DFT results

an isolated neutral C–Kr atom pair (lowest state found, referenced to the free atoms) was studied in scalar-relativistic LDA (remark: not checked against measurements), where its energy relative to the separated atoms at R = 0.125 Å equals 10178.7 eV, its energy relative to the separated atoms at R = 0.15 Å equals 7334.2 eV, its energy relative to the separated atoms at R = 0.2 Å equals 4217.4 eV, its energy relative to the separated atoms at R = 0.25 Å equals 2704.2 eV, its energy relative to the separated atoms at R = 0.3 Å equals 1851.8 eV and its energy relative to the separated atoms at R = 0.35 Å equals 1282.7 eV.
an isolated pair of neutral Te and Os atoms (lowest electronic state found, relative to the separate atoms) was studied in scalar-relativistic ωB97M-V (remark: not checked against measurements), where its energy relative to the separated atoms at R = 0.4 Å equals 8516.1 eV, its energy relative to the separated atoms at R = 0.45 Å equals 5911.9 eV, its energy relative to the separated atoms at R = 0.5 Å equals 4243.8 eV, its energy relative to the separated atoms at R = 0.6 Å equals 2346.2 eV, its energy relative to the separated atoms at R = 0.7 Å equals 1349.5 eV and its energy relative to the separated atoms at R = 0.8 Å equals 799.2 eV.
an isolated neutral O–Ne atom pair (lowest state found, referenced to the free atoms) was studied in scalar-relativistic Hartree-Fock (remark: not checked against measurements), where its energy relative to the separated atoms at R = 1.3 Å equals 6.548 eV, its energy relative to the separated atoms at R = 1.4 Å equals 5.443 eV, its energy relative to the separated atoms at R = 1.5 Å equals 3.682 eV, its energy relative to the separated atoms at R = 1.6 Å equals 2.449 eV, its energy relative to the separated atoms at R = 1.8 Å equals 1.072 eV and its energy relative to the separated atoms at R = 2 Å equals 0.463 eV.
an isolated neutral Ni–Lu atom pair (lowest state found, referenced to the free atoms) was studied in scalar-relativistic MP2 (remark: not checked against measurements; far from CCSD(T), as second order isn't enough), where its energy relative to the separated atoms at R = 1.3 Å equals 22.71 eV, its energy relative to the separated atoms at R = 1.4 Å equals 11.13 eV, its energy relative to the separated atoms at R = 1.5 Å equals 4.192 eV, its energy relative to the separated atoms at R = 1.6 Å equals 0.077 eV, its energy relative to the separated atoms at R = 1.8 Å equals -3.707 eV and its energy relative to the separated atoms at R = 2 Å equals -5.003 eV.
an isolated pair of neutral K and Zn atoms (lowest electronic state found, relative to the separate atoms) was studied in scalar-relativistic LDA (remark: not checked against measurements), where its energy relative to the separated atoms at R = 1.1 Å equals 55.58 eV, its energy relative to the separated atoms at R = 1.2 Å equals 37.23 eV, its energy relative to the separated atoms at R = 1.3 Å equals 25.22 eV, its energy relative to the separated atoms at R = 1.4 Å equals 17.40 eV, its energy relative to the separated atoms at R = 1.5 Å equals 12.28 eV and its energy relative to the separated atoms at R = 1.6 Å equals 8.891 eV.
an isolated neutral F–Rh atom pair (lowest state found, referenced to the free atoms) was studied in scalar-relativistic Hartree-Fock (remark: not checked against measurements), where its energy relative to the separated atoms at R = 0.5 Å equals 806.0 eV, its energy relative to the separated atoms at R = 0.6 Å equals 432.2 eV, its energy relative to the separated atoms at R = 0.7 Å equals 240.3 eV, its energy relative to the separated atoms at R = 0.8 Å equals 141.2 eV, its energy relative to the separated atoms at R = 0.9 Å equals 86.33 eV and its energy relative to the separated atoms at R = 1 Å equals 52.99 eV.
an isolated neutral Li–Hf atom pair (lowest state found, referenced to the free atoms) was studied in scalar-relativistic PBE0 (remark: not checked against measurements; lacks spin-orbit coupling, which matters here), where its energy relative to the separated atoms at R = 0.7 Å equals 121.7 eV, its energy relative to the separated atoms at R = 0.8 Å equals 76.66 eV, its energy relative to the separated atoms at R = 0.9 Å equals 49.12 eV, its energy relative to the separated atoms at R = 1 Å equals 31.65 eV, its energy relative to the separated atoms at R = 1.1 Å equals 20.53 eV and its energy relative to the separated atoms at R = 1.2 Å equals 13.47 eV.
Within scalar-relativistic PBE0, an isolated neutral Ne–Fe atom pair (lowest state found, referenced to the free atoms) (remark: not checked against measurements) is found to have an energy relative to the separated atoms at R = 0.15 Å of 9012.9 eV, an energy relative to the separated atoms at R = 0.2 Å of 5119.4 eV, an energy relative to the separated atoms at R = 0.25 Å of 3196.7 eV, an energy relative to the separated atoms at R = 0.3 Å of 2151.3 eV, an energy relative to the separated atoms at R = 0.35 Å of 1498.4 eV and an energy relative to the separated atoms at R = 0.4 Å of 1029.1 eV.
an isolated neutral N–V atom pair (lowest state found, referenced to the free atoms) was studied in scalar-relativistic ωB97M-V (remark: not checked against measurements), where its energy relative to the separated atoms at R = 1.4 Å equals -3.899 eV.
an isolated neutral C–Te atom pair (lowest state found, referenced to the free atoms) was studied in scalar-relativistic CCSD(T) (remark: not checked against measurements), where its energy relative to the separated atoms at R = 1.6 Å equals -2.639 eV and its energy relative to the separated atoms at R = 1.8 Å equals -4.653 eV.
Within scalar-relativistic Hartree-Fock, an isolated neutral O–I atom pair (lowest state found, referenced to the free atoms) (remark: not checked against measurements) is found to have an energy relative to the separated atoms at R = 0.2 Å of 7814.8 eV, an energy relative to the separated atoms at R = 0.25 Å of 4819.6 eV, an energy relative to the separated atoms at R = 0.3 Å of 3178.9 eV, an energy relative to the separated atoms at R = 0.35 Å of 2218.6 eV, an energy relative to the separated atoms at R = 0.4 Å of 1601.5 eV and an energy relative to the separated atoms at R = 0.45 Å of 1170.2 eV.
an isolated neutral Ge–Xe atom pair (lowest state found, referenced to the free atoms) was studied in scalar-relativistic ωB97M-V (remark: not checked against measurements), where its energy relative to the separated atoms at R = 0.3 Å equals 10213.3 eV, its energy relative to the separated atoms at R = 0.35 Å equals 6919.8 eV, its energy relative to the separated atoms at R = 0.4 Å equals 4855.8 eV, its energy relative to the separated atoms at R = 0.45 Å equals 3416.4 eV, its energy relative to the separated atoms at R = 0.5 Å equals 2470.1 eV and its energy relative to the separated atoms at R = 0.6 Å equals 1396.7 eV.
Within scalar-relativistic r2SCAN, an isolated neutral Kr–Hf atom pair (lowest state found, referenced to the free atoms) (remark: not checked against measurements) is found to have an energy relative to the separated atoms at R = 0.35 Å of 8854.1 eV, an energy relative to the separated atoms at R = 0.4 Å of 6038.2 eV, an energy relative to the separated atoms at R = 0.45 Å of 4256.8 eV, an energy relative to the separated atoms at R = 0.5 Å of 3060.9 eV, an energy relative to the separated atoms at R = 0.6 Å of 1605.2 eV and an energy relative to the separated atoms at R = 0.7 Å of 897.4 eV.
an isolated pair of neutral Cu and Mo atoms (lowest electronic state found, relative to the separate atoms) was studied in scalar-relativistic Hartree-Fock (remark: not checked against measurements), where its energy relative to the separated atoms at R = 0.3 Å equals 7827.4 eV, its energy relative to the separated atoms at R = 0.35 Å equals 5263.6 eV, its energy relative to the separated atoms at R = 0.4 Å equals 3652.7 eV, its energy relative to the separated atoms at R = 0.45 Å equals 2600.5 eV, its energy relative to the separated atoms at R = 0.5 Å equals 1909.1 eV and its energy relative to the separated atoms at R = 0.6 Å equals 1034.2 eV.
Within scalar-relativistic LDA, an isolated neutral Br–Pd atom pair (lowest state found, referenced to the free atoms) (remark: not checked against measurements) is found to have an energy relative to the separated atoms at R = 0.3 Å of 9791.4 eV, an energy relative to the separated atoms at R = 0.35 Å of 6576.9 eV, an energy relative to the separated atoms at R = 0.4 Å of 4648.3 eV, an energy relative to the separated atoms at R = 0.45 Å of 3302.9 eV, an energy relative to the separated atoms at R = 0.5 Å of 2351.9 eV and an energy relative to the separated atoms at R = 0.6 Å of 1289.5 eV.
an isolated pair of neutral Nb and Hg atoms (lowest electronic state found, relative to the separate atoms) was studied in scalar-relativistic LDA (remark: not checked against measurements), where its energy relative to the separated atoms at R = 0.8 Å equals 710.3 eV, its energy relative to the separated atoms at R = 0.9 Å equals 430.0 eV, its energy relative to the separated atoms at R = 1 Å equals 266.9 eV, its energy relative to the separated atoms at R = 1.1 Å equals 169.6 eV, its energy relative to the separated atoms at R = 1.2 Å equals 109.7 eV and its energy relative to the separated atoms at R = 1.3 Å equals 71.93 eV.